Simulation summary

## P42/nmc tetragonal ZrO$_2$ containing 6.25% scandium and 6.25% niobium on the metal sites, no applied stress, one SQS realization with cell contents Zr$_{28}$Sc$_2$Nb$_2$O$_{64}$
r²SCAN+rVV10 results
remark: not checked against measurements
calculated band gap (counting any defect levels): 3.8 eV

## Sc-doped polar orthorhombic HfO$_2$ (Pca2₁) with Sc on 12.5% of cation sites and charge-compensating vacancies on 3.12% of O sites, (111) growth plane, -2% biaxial strain, disorder represented by a single quasi-random Hf$_{28}$Sc$_4$O$_{62}$ supercell
DFT (PBEsol) results
remark: not checked against measurements
calculated band gap (counting any defect levels): 3.9 eV

## antipolar orthorhombic (Pbca) Hf0.5Zr0.5O2 with Be on 3.12% of the cation sites and compensating vacancies on 1.56% of the O sites, stress-free, one quasi-random Zr16Hf15BeO63 cell
HSE06 on r²SCAN+rVV10 geometries results
remark: not checked against measurements
calculated band gap (counting any defect levels): 5.5 eV

## tetragonal (P42/nmc) HfO2 with Al on 6.25% of the cation sites and compensating vacancies on 1.56% of the O sites, clamped to the polar phase's (111) plane at +2% biaxial strain, in its own lowest orientation, one quasi-random Hf30Al2O63 cell
r2SCAN meta-GGA results
remark: not checked against measurements; the tetragonal cell is distorted, and is tetragonal only on average
calculated band gap (counting any defect levels): 4.8 eV

## polar Pca2₁ phase of Hf$_{0.5}$Zr$_{0.5}$O$_2$ with 6.25 cat.% Ge, zero stress, one Hf$_{15}$Zr$_{15}$Ge$_2$O$_{64}$ SQS supercell, coherent switching path through the t-phase
HSE06 on r²SCAN+rVV10 geometries results
calculated band gap (at the transition state): 5.7 eV

## wurtzite-structure Al$_{0.67}$Sc$_{0.33}$N with 8.33% of its cation sites occupied by La, film orientation (0001), +1% biaxial strain, single quasi-random Al$_{28}$Sc$_{16}$La$_4$N$_{48}$ supercell, lowest unconstrained path located for switching 48 formula units
HSE06 on r²SCAN+rVV10 geometries results
calculated band gap (at the transition state): 3.5 eV

## antipolar o-HfO$_2$ (Pbca), lattice-matched to the polar phase's (011) plane under +2% biaxial strain, in its own preferred orientation by energy
HSE06 on r²SCAN+rVV10 geometries results
remark: not checked against measurements
calculated band gap: 6.0 eV

## anatase TiO$_2$:Ba,Ta (1 Ba and 2 Ta at Ti sites, 8-formula-unit cell), most favorable arrangement found, P2 symmetry, no external stress
DD-PBE0 on r²SCAN+rVV10 geometries results
remark: not checked against measurements
calculated band gap: 3.6 eV

## monoclinic (P21/c) HfO2 with Sn on 3.12% of the cation sites, stress-free, one quasi-random Hf31SnO64 cell
HSE06 hybrid DFT results
remark: not checked against measurements
calculated band gap (counting any defect levels): 5.5 eV

## monoclinic ZrO$_2$, space group P21/c, doped with lutetium (12.5% of cation sites) and containing 3.12% compensating oxygen vacancies, no applied stress, one SQS realization with cell contents Zr$_{28}$Lu$_4$O$_{62}$
HSE06 on r²SCAN+rVV10 geometries results
remark: not checked against measurements
calculated band gap (counting any defect levels): 4.9 eV

## BaSnO$_3$ (perovskite), (110) film at +2% biaxial strain, space group Cmmm
G0W0@PBEsol on r²SCAN+rVV10 geometries results
remark: not checked against measurements
calculated band gap: 2.2 eV

## wurtzite-structure GaN with 33.3% of its cation sites occupied by La, (0001) growth plane, +3% biaxial strain, disorder represented by a single quasi-random Ga$_{32}$La$_{16}$N$_{48}$ supercell
DFT (PBEsol) results
remark: the same calculation in HSE06 missed its lab check
calculated band gap (counting any defect levels): 1.1 eV